Computed values

r²SCAN gives MnNi3Zn4 in Immm a bulk modulus of 145 GPa.